## amorphous Ga-Zn oxide (Ga:Zn = 5:1), Ga atom (neighbours O at 1.84, 1.89 and 1.92 Å; H at 1.52 Å; nearest metal Zn at 2.87 Å; 1.52 Å from the defect) at an O vacancy holding two H (charge 0; as two H on metals; the missing O was bonded to 3 Ga; nearest metals Ga at 1.9 Å, Ga at 2.1 Å, Ga at 2.6 Å, Ga at 3.0 Å and Ga at 3.4 Å)
LAK ΔSCF on r2SCAN geometries results
remark: not checked against measurements; a learned potential made the glass
Ga 2p BE shift vs. mean Ga BE of the defect-free film: -0.22 eV

## amorphous In-Ga mixed oxide with a molar In-to-Ga ratio of 1:5, Ga atom (with a share of the trapped electrons; neighbours O at 1.89, 1.92 and 1.92 Å; H at 2.13 Å; nearest metal Ga at 2.39 Å; 1.44 Å from the defect) at an O vacancy holding one H (charge -1; as H on metal; the missing O was bonded to 1 In and 2 Ga; nearest metals Ga at 1.4 Å, Ga at 1.6 Å, In at 2.4 Å, Ga at 2.9 Å and Ga at 3.4 Å)
LAK ΔSCF on r2SCAN geometries results
remark: not checked against measurements; a learned potential made the glass; metals trap two of the electrons, and in HSE06 such forms are almost never as stable as charge +1; without the cell's charged background, about 0.2 eV higher per unit of positive charge
Ga 2p BE shift vs. mean Ga BE of the defect-free film: -0.64 eV